## amorphous InGaZnO4, O atom (bonded to 2 In and 2 Ga; 3.15 Å from the defect) at an O vacancy (charge 0; the missing O was bonded to 1 In, 1 Ga and 2 Zn; nearest metals Zn at 1.5 Å, Ga at 2.0 Å, Zn at 2.3 Å, In at 2.9 Å and Ga at 3.3 Å)
HSE06 on r2SCAN geometries results
remark: such values missed their lab check; a learned potential made the glass
quadrupole coupling C_Q of ¹⁷O: -2.11 MHz